formula & space group & case & functional & remark & distance from the Au atom to its nearest neighbour, Se (charge -2) [Å] & displacement of the Au atom from the lattice site (charge -2) [Å] \\
\hline
2H-MoSe$_2$ & P6$_3$/mmc, #194 & Au$_\text{Mo}$ & HSE06 hybrid DFT & this charge state isn't settled & 2.44 & 0.61 \\